First-principles data

DFT (r2SCAN) predicts that CaZnP [C2/m] has an rms atomic displacement of calcium per Cartesian direction at 0 K of 0.052 Å, an rms atomic displacement of zinc per Cartesian direction at 0 K of 0.047 Å and an rms atomic displacement of phosphorus per Cartesian direction at 0 K of 0.051 Å.
r2SCAN + SOC gives hole-type charge carriers in silver indium selenide (AgInSe<sub>2</sub>) [R3m] (remark: The undoped crystal's own electrons and holes change the coefficient by 10 μV/K or more up to 10²⁰ per cm³ at 300 K, up to 10²¹ at 600 K and up to 10²¹ at 900 K, and the second set's often at heavier doping and lower temperature too. Those values, of which some even have their sign reversed, hang on the overlap, and on giving electrons and holes the same relaxation time. r2SCAN can close a real gap. HSE06 gives these bands no gap) a Seebeck coefficient (1e+18 cm⁻³ doping, 600 K) of -25 μV K⁻¹, a Seebeck coefficient (1e+19 cm⁻³ doping, 600 K) of -24 μV K⁻¹, a Seebeck coefficient (1e+20 cm⁻³ doping, 600 K) of -14 μV K⁻¹ and a Seebeck coefficient (1e+21 cm⁻³ doping, 600 K) of 59 μV K⁻¹.
r2SCAN + SOC predicts that Cu2ZnSnSeS3 [P1] (remark: The undoped crystal's own electrons and holes change the coefficient by 10 μV/K or more up to 10¹⁹ per cm³ at 600 K and up to 10¹⁹ at 900 K, and the second set's often at heavier doping and lower temperature too. Those values, of which some even have their sign reversed, hang on the gap, and on giving electrons and holes the same relaxation time. r2SCAN usually makes a gap too narrow. HSE06 gives these bands a gap of 1.16 eV) has an undoped Seebeck coefficient along the best-conducting direction at 300 K of -329 μV K⁻¹, an undoped Seebeck coefficient along the best-conducting direction at 600 K of -171 μV K⁻¹, an undoped Seebeck coefficient along the best-conducting direction at 900 K of -114 μV K⁻¹, an intrinsic Seebeck coefficient along the second most conductive axis at 300 K of -495 μV K⁻¹, an intrinsic Seebeck coefficient along the second most conductive axis at 600 K of -222 μV K⁻¹ and an intrinsic Seebeck coefficient along the second most conductive axis at 900 K of -148 μV K⁻¹.
DFT (r2SCAN) predicts that Cu4HfS4 [I-42m] (remark: signs depend on the cell's orientation) has a Pockels tensor component r<sub>41</sub> of 2.75 pm/V and a Pockels tensor component r<sub>63</sub> of 2.56 pm/V.
DFT (r2SCAN) predicts that CaSi7N10 [Pc] has a largest component of the Pockels tensor of 4.61 pm/V, a (n³r)_max of 35.7 pm/V and a highest n³r normalized by the relative permittivity in the field direction of 1.73 pm/V.
DFT (r2SCAN) gives Ti3InN [Cmcm] an rms atomic displacement of titanium per Cartesian direction at 0 K of 0.041 Å, an rms atomic displacement of indium per Cartesian direction at 0 K of 0.035 Å and an rms atomic displacement of nitrogen per Cartesian direction at 0 K of 0.052 Å.
HSE06 + SOC gives electrons in wurtzite BeSe [P63mc] a peak thermoelectric power factor per relaxation time at 300 K for a thermopower magnitude of 100 μV/K or more of 46 ×10¹⁰ W/(m K² s).
r2SCAN+U predicts that Bi2NiTeO8 [Cmmm] (remark: has imaginary modes) has a frequency of the most unstable phonon mode of -354 cm-1.
r2SCAN+rVV10 gives 4Hc-TaSe<sub>2</sub> an average on-site IFC (Ta) of 241 N/m.
r2SCAN + SOC gives holes in InSbSe [Cm] a maximum S²σ/τ at 300 K of 7.6 ×10¹⁰ W/(m K² s), a maximum S²σ/τ at 600 K of 18 ×10¹⁰ W/(m K² s) and a maximum S²σ/τ at 900 K of 28 ×10¹⁰ W/(m K² s).
r2SCAN+rVV10 gives Sr3Y2UP6 [C2/m] a volume of 25 Å³/atom.
DFT (r2SCAN) predicts that barium gallium aluminum germanide (Ba<sub>3</sub>GaAlGe<sub>2</sub>) [Imm2] has a resistivity at 300 K with current parallel to a of 52 μΩ-cm, a 300 K resistivity in the b direction of 110 μΩ-cm and a resistivity parallel to c at 300 K of 910 μΩ-cm.
DFT (r2SCAN) predicts that silver platinum selenide (AgPt<sub>2</sub>Se<sub>3</sub>) [P-3m1] (temperature: 600 K) has a κ<sub>L</sub> of 0.98 W/m-K, an isotopically pure lattice thermal conductivity of 0.99 W/m-K, a lattice thermal conductivity κ<sub>L</sub> for 100 nm grains of 0.86 W/m-K, a phonon thermal diffusivity D<sub>ph</sub> of 0.50 mm²/s, a heat capacity at constant volume (C<sub>v</sub>) of 1.96 MJ/(m³ K) and a heat-capacity-weighted anharmonic linewidth (% of frequency) of 3.8.
r2SCAN + SOC predicts that HoNiSb [F-43m] (remark: The undoped crystal's own electrons and holes change the coefficient by 10 μV/K or more up to 10¹⁹ per cm³ at 600 K and up to 10²⁰ at 900 K, and the second set's often at heavier doping and lower temperature too. Those values hang on the gap, and on giving electrons and holes the same relaxation time. In the DFT code and without spin-orbit coupling, HSE06 gives these bands a gap of 0.44 eV) has an undoped thermopower S at 300 K with relaxation time inversely proportional to the DOS of 559 μV K⁻¹, an undoped thermopower S at 600 K with relaxation time inversely proportional to the DOS of 273 μV K⁻¹ and an undoped thermopower S at 900 K with relaxation time inversely proportional to the DOS of 172 μV K⁻¹.
r2SCAN and HSE06 gives barium copper fluoride (Ba<sub>2</sub>CuF<sub>6</sub>) [I4/mmm] a low-frequency dielectric constant of 14.
r2SCAN+U predicts that MgFe2O5 [Cmcm] has a vibrational free energy at 50 K of 69 meV per atom, a vibrational free energy at 100 K of 68 meV per atom, a vibrational free energy at 200 K of 61 meV per atom, a vibrational free energy at 298 K of 48 meV per atom, a vibrational free energy at 600 K of -30 meV per atom and a vibrational free energy at 1000 K of -189 meV per atom.